r²SCAN gives monoclinic AgPd6As in No. 12 an absorption of a small sphere in water (400 to 700 nm) of 20 μm²/μm³ and an absorption of a small sphere in water (700 to 1350 nm) of 4.7 μm²/μm³. r²SCAN predicts that Ba2IrGa6 in P-3m1 has an absorption of a small sphere in water (400 to 700 nm) of 21 μm²/μm³ and an absorption of a small sphere in water (700 to 1350 nm) of 5.5 μm²/μm³.